Simulation summary

According to r2SCAN, BaSn2AsN (P1) has a net magnetization of 0.0 μ_B/atom. At the r2SCAN level, Zn3InSi (P4/mmm, No. 123) shows a net magnetization of 0.0 μ_B/atom. At the r2SCAN level, FrRb2As (Cmcm, No. 63) shows a net magnetization of 0.0 μ_B/atom. At the r2SCAN level, ScGaAl2O6 (Cm, No. 8) shows a net magnetization of 0.0 μ_B/atom. According to r2SCAN+U, BiNi2ScO6 (Pmc21, No. 26) (remark: the magnetic order is undecided) has a net magnetization of 0.2 μ_B/atom. According to PBEsol, ordered W4.75Mo0.25Si (P4/mmm, No. 123) has a net magnetization of 0.0 μ_B/atom. According to r2SCAN+rVV10, MgSc2SiSe6 (P-1, No. 2) has a net magnetization of 0.0 μ_B/atom. According to r2SCAN+rVV10, FeCoRhSbAs4 (Cc, No. 9) has a net magnetization of 0.0 μ_B/atom. At the r2SCAN level, RbBa3CrTiRu2O12 (Cmme, No. 67) (remark: the magnetic order is undecided) shows a net magnetization of 0.1 μ_B/atom. According to r2SCAN, Ba2Zn3Se5 (I4/mmm) (remark: the magnetic order is undecided) has a net magnetization of 0.0 μ_B/atom. At the r2SCAN level, Zn2In2NbN5 (Pna21, No. 33) shows a net magnetization of 0.0 μ_B/atom. According to r2SCAN, Ca5Zr3Ge7TeO28 (P2/m, No. 10) has a net magnetization of 0.0 μ_B/atom. According to r2SCAN, Os2VGe (Fm-3m, No. 225) has a net magnetization of 0.3 μ_B/atom. At the r2SCAN+U level, PtAu2CrO6 (Cmmm) shows a net magnetization of 0.1 μ_B/atom. At the r2SCAN level, Sc2TiSi (Pbcm, No. 57) (remark: the magnetic order is undecided) shows a net magnetization of 0.2 μ_B/atom. According to r2SCAN, YTi3N5 (P-1, No. 2) has a net magnetization of 0.0 μ_B/atom. At the r2SCAN level, LaW4N5 (P4/mmm, No. 123) shows a net magnetization of 0.0 μ_B/atom. According to r2SCAN+rVV10, AlZr2Se6 (P-1, No. 2) has a net magnetization of 0.0 μ_B/atom. According to r2SCAN+U, Li2Mn9GeO12 (P3m1) has a net magnetization of 0.0 μ_B/atom. According to r2SCAN+U+rVV10, BiCoMn2O6 (P21/m) has a net magnetization of 0.0 μ_B/atom. According to rev-vdW-DF2, Sn2TeS2 (R-3m, No. 166) has a net magnetization of 0.0 μ_B/atom. According to r2SCAN, Cu2ZrO4 (Imma, No. 74) has a net magnetization of 0.3 μ_B/atom. According to r2SCAN+U, MnAlB3O7 (C2/m, No. 12) (remark: the magnetic order is undecided) has a net magnetization of 0.0 μ_B/atom. According to PBEsol, TiMn2 (P63/mmc, No. 194) has a net magnetization of 0.0 μ_B/atom. According to r2SCAN, Ru3Ge2 (P21) has a net magnetization of 0.0 μ_B/atom. According to r2SCAN, SrRu2SiBi2 (Cm, No. 8) has a net magnetization of 0.0 μ_B/atom. According to r2SCAN, Sr2Sc2O5 (Pnma) has a net magnetization of 0.0 μ_B/atom. According to r2SCAN, Cu2VO5 (Pnnm) has a net magnetization of 0.0 μ_B/atom. At the r2SCAN+rVV10 level, Sc2OsCd (Pm-3m, No. 221) shows a net magnetization of 0.0 μ_B/atom. At the r2SCAN level, Sr2IrSiSe6 (P21, No. 4) shows a net magnetization of 0.0 μ_B/atom. At the r2SCAN level, BaCr4O6 (P4/mmm, No. 123) shows a net magnetization of 0.0 μ_B/atom. According to r2SCAN+rVV10, NiCuCd2Zn2 (P4mm, No. 99) has a net magnetization of 0.0 μ_B/atom.